Simulation summary

formula & space group & functional & result \\
\hline
Cs2SnBr3ClI2 & #42 & hybrid DFT (HSE06) & mass density 4.117 g/cc; average nearest-neighbor distance ⟨d_NN⟩ 2.941 Å; lattice constant a 11.11 Å; unit-cell parameter b 11.56 Å; cell length c 11.47 Å; average nearest-neighbor distance for bromine atoms 2.635 Å \\
KV2Br6 & #162 & DFT (r2SCAN) & mass density 3.640 g/cc; average nearest-neighbor distance ⟨d_NN⟩ 2.666 Å; lattice constant a 6.734 Å; cell length c 7.207 Å; mean Br–neighbor distance (2 nearest neighbors) 2.589 Å \\
Nb4CoRu3Al2 & C2 & DFT (r2SCAN) & mass density 8.255 g/cc; average nearest-neighbor distance ⟨d_NN⟩ 2.482 Å; lattice constant a 8.317 Å; unit-cell parameter b 5.319 Å; cell length c 8.281 Å; lattice parameter β (conventional cell) 120.1 degrees \\
Au2AlGaS4 & I222 & HSE06+D3 & mass density 5.830 g/cc; average nearest-neighbor distance ⟨d_NN⟩ 2.293 Å; lattice constant a 6.069 Å; unit-cell parameter b 6.409 Å; cell length c 9.064 Å; mean Al–neighbor distance (4 nearest neighbors) 2.278 Å \\
MgCdSSe & Cm & hybrid DFT (HSE06) & mass density 3.989 g/cc; average nearest-neighbor distance ⟨d_NN⟩ 2.520 Å; lattice constant a 15.42 Å; unit-cell parameter b 4.187 Å; cell length c 9.929 Å; lattice parameter β (conventional cell) 105.2 degrees \\
Rb2LiMnH6 & P-3m1 & DFT (r2SCAN) & mass density 2.700 g/cc; average nearest-neighbor distance ⟨d_NN⟩ 1.962 Å; lattice constant a 5.904 Å; cell length c 4.866 Å; mean Rb–neighbor distance (9 nearest neighbors) 2.995 Å \\
ErScP2O8 & I-4m2 & DFT (PBEsol) & mass density 4.992 g/cc; average nearest-neighbor distance ⟨d_NN⟩ 1.661 Å; lattice constant a 6.748 Å; cell length c 5.876 Å; mean Sc–neighbor distance (8 nearest neighbors) 2.240 Å; mean Er–neighbor distance (8 nearest neighbors) 2.288 Å \\
Cu4Zn2SnGeSeS3Te4 & #8 & DFT (r2SCAN) & mass density 5.505 g/cc; average nearest-neighbor distance ⟨d_NN⟩ 2.400 Å; lattice constant a 11.48 Å; unit-cell parameter b 8.215 Å; cell length c 8.069 Å; lattice parameter β (conventional cell) 90.05 degrees \\
Mn2Al3Ga3 & #21 & DFT (r2SCAN) & mass density 5.628 g/cc; average nearest-neighbor distance ⟨d_NN⟩ 2.676 Å; lattice constant a 5.392 Å; unit-cell parameter b 8.149 Å; cell length c 5.372 Å; mean Al–neighbor distance (12 nearest neighbors) 2.754 Å \\
Ba2CaAlGaP4 & #8 & hybrid DFT (HSE06) & mass density 3.950 g/cc; average nearest-neighbor distance ⟨d_NN⟩ 2.609 Å; lattice constant a 15.66 Å; unit-cell parameter b 4.024 Å; cell length c 7.595 Å; lattice parameter β (conventional cell) 109.9 degrees \\
CoMg3In & #123 & DFT (r2SCAN) & mass density 3.698 g/cc; average nearest-neighbor distance ⟨d_NN⟩ 2.593 Å; lattice constant a 4.773 Å; cell length c 4.862 Å; mean In–neighbor distance (2 nearest neighbors) 2.431 Å; mean Mg–neighbor distance (2 nearest neighbors) 2.716 Å \\
HfTi3S8 & #166 & DFT (r2SCAN) & mass density 3.902 g/cc; average nearest-neighbor distance ⟨d_NN⟩ 2.443 Å; lattice constant a 6.964 Å; cell length c 17.59 Å; mean Ti–neighbor distance (6 nearest neighbors) 2.437 Å; mean Hf–neighbor distance (6 nearest neighbors) 2.521 Å \\